Task: estimate the r2SCAN result for Li2PbSiSeS3 [Cm, no. 8].
Answer: electric field gradient V_zz at Si 0.65 ×10²¹ V/m², Si-site field-gradient asymmetry parameter 0.26, electric field gradient V_zz at Se 22.9 ×10²¹ V/m² and Se-site field-gradient asymmetry parameter 0.76

Task: estimate the r2SCAN result for AlPaGeO6 [P-31c, no. 163].
Answer: electric field gradient V_zz at Ge 0.96 ×10²¹ V/m², Ge-site field-gradient asymmetry parameter 0.00, magnitude of the Ge quadrupole coupling constant 4.57 MHz, highest-frequency Ge NQR line 0.761 MHz, electric field gradient V_zz at O 5.64 ×10²¹ V/m² and O-site field-gradient asymmetry parameter 0.92

Task: estimate the r2SCAN+rVV10 result for NaCeTeS [R3m, no. 160].
Answer: electric field gradient V_zz at Na 0.035 ×10²¹ V/m², Na-site field-gradient asymmetry parameter 0.00, magnitude of the Na quadrupole coupling constant 0.089 MHz, highest-frequency Na NQR line 0.044 MHz, electric field gradient V_zz at Te 2.96 ×10²¹ V/m² and Te-site field-gradient asymmetry parameter 0.01

Q: What does r2SCAN+rVV10 give for La7SnCl12 [R-3, no. 148]?
A: The electric field gradient V_zz at Sn is 5.15 ×10²¹ V/m² and the Sn-site field-gradient asymmetry parameter is 0.00.

Task: estimate the r2SCAN result for AgCdAsO4 [Fdd2, no. 43].
Answer: electric field gradient V_zz at Ag -9.98 ×10²¹ V/m², Ag-site field-gradient asymmetry parameter 0.67, electric field gradient V_zz at Cd 7.94 ×10²¹ V/m², Cd-site field-gradient asymmetry parameter 0.85, electric field gradient V_zz at As 3.07 ×10²¹ V/m² and As-site field-gradient asymmetry parameter 0.05

Q: What does r2SCAN give for MgNb3Fe8 [R3m, no. 160]?
A: The electric field gradient V_zz at Mg is 0.08 ×10²¹ V/m², the Mg-site field-gradient asymmetry parameter is 0.00, the magnitude of the Mg quadrupole coupling constant is 0.405 MHz and the highest-frequency Mg NQR line is 0.122 MHz.

Q: What does r2SCAN give for Y3PtAu2In3 [P-62m]?
A: The electric field gradient V_zz at Y is -2.25 ×10²¹ V/m², the Y-site field-gradient asymmetry parameter is 0.43, the electric field gradient V_zz at In is -3.21 ×10²¹ V/m², the In-site field-gradient asymmetry parameter is 0.35, the magnitude of the In quadrupole coupling constant is 59.9 MHz and the highest-frequency In NQR line is 9.89 MHz.

Task: estimate the r2SCAN result for MgZrN2 [Pnma, no. 62].
Answer: electric field gradient V_zz at Mg 0.62 ×10²¹ V/m², Mg-site field-gradient asymmetry parameter 0.15, magnitude of the Mg quadrupole coupling constant 2.98 MHz, highest-frequency Mg NQR line 0.889 MHz, electric field gradient V_zz at Zr 3.12 ×10²¹ V/m² and Zr-site field-gradient asymmetry parameter 0.85